First-principles data

Within r2SCAN, YAgAl [Pnma] is found to have a volume of 21.4 Å³ per atom.

orthorhombic TaRu4Al3 [#65] was studied in r2SCAN (remark: doubtful), where its density of states within about 0.4 eV of the Fermi level equals 0.482 states/eV per atom.

tetragonal ScCr4C4 [#87] was studied in PBEsol, where its volume equals 9.9 Å³ per atom.

Within PBEsol, tetragonal IrCo2Ni2 [#85] is found to have a density of states within about 0.4 eV of the Fermi level of 1.500 states/eV per atom, a spin polarisation near the Fermi level of -10.81 % and a largest spin moment on one atom of 1.357 μB.

Within PBEsol, rhombohedral Na2AgTlF6 [#146] (-2% equibiaxial strain in (11-20)) is found to have an electron effective mass of 0.57 electron masses.

Within r²SCAN+D3(BJ), monoclinic C3H9ISn [#11] (remark: doubtful) is found to have a volume of 13.5 Å³ per atom.

Within r2SCAN, tetragonal HfHgGa2 [#123] is found to have a bulk modulus of 110 GPa.

Within HSE06, rhombohedral ScInB2O6 [#148] is found to have a theoretical band gap of 5.98 eV.